Calculated properties

crystal, symmetry, functional, magnetic moment [μ_B/atom]
Ni4PdCo2, "R3m, no. 160", DFT (PBEsol), 0.89